Simulation summary

Crystal & Case & Functional & Remark & Core-level Ta 4f7/2 binding energy (from the vacuum level of the adsorbate-free surface, calibrated to one measured line) [eV] \\
\hline
hydroxylated hexagonal La2O3(0001), with 10.0 OH per nm² & Ta atom (in C8H20N2OTa; bonded to 2 N and O, and to 2 O of the surface) of the adsorbed product of the step O-Ta(NtBu)(NEt2)2* + H2O → O-Ta(NtBu)(NEt2)(OH)* + HNEt2 (earlier: Ta(NtBu)(NEt2)3 binds at O-H and loses NEt2 as HNEt2), coverage 0.83 per nm² & r²SCAN ΔSCF on r²SCAN+rVV10 geometries & its lab check passed, but had no case like this; one of several forms of this termination; the surface is metastable, as it has a lower form; its calibration, in a metal, may not carry over; the product may have lower forms; a little less sure, as it converged slowly; less sure for a transition metal in a compound & 28.09 \\